At the rSCAN level, rock salt barium oxide shows a volume of 21 Å³/atom.
According to PET-OMat-S (machine-learned potential), TiTaAl6 [C2/m] (+2% biaxial strain in the (001) plane) has a volume of 16 Å³/atom.
At the PBEsol level, Mn2RhGa [P4/mmm, #123] shows a formation energy of -0.1 eV/atom.
At the r2SCAN+D3(BJ) level, NbW3S2Se6 [P3m1, #156] shows a volume of 20 Å³/atom.